Fe2OsCl8 (P1), 189Os Mössbauer spectrum
functional: r2SCAN+rVV10
Os isomer shift relative to a ¹⁸⁹Ir source: 1.39 mm/s

Al3OsGd3Ge2 (P-62m, hexagonal), osmium-189 Mössbauer spectra
functional: DFT-r2SCAN
Os isomer shift relative to a ¹⁸⁹Ir source: -0.49 mm/s

OsLa6I10 (P-1, triclinic), osmium-189 Mössbauer spectra
functional: r2SCAN+rVV10
Os isomer shift relative to a ¹⁸⁹Ir source: -3.03 mm/s

Os3Mo (P6_3/mmc, hexagonal), osmium-189 Mössbauer spectra
functional: DFT-r2SCAN
Os isomer shift relative to a ¹⁸⁹Ir source: -0.85 mm/s

double perovskite OsScBa2O6, osmium-189 Mössbauer spectra
functional: DFT-r2SCAN
Os isomer shift relative to a ¹⁸⁹Ir source: -0.05 mm/s

OsBaTeO6 (P312, trigonal), osmium-189 Mössbauer spectra
functional: DFT-r2SCAN
Os isomer shift relative to a ¹⁸⁹Ir source: 0.67 mm/s

Os2Mg4NaH13 (P6_3/mmc, hexagonal), osmium-189 Mössbauer spectra
functional: DFT-r2SCAN
Os isomer shift relative to a ¹⁸⁹Ir source: 0.03 mm/s

OsHgO4 (C2/c, monoclinic), osmium-189 Mössbauer spectra
functional: r2SCAN+rVV10
Os isomer shift relative to a ¹⁸⁹Ir source: -3.17 mm/s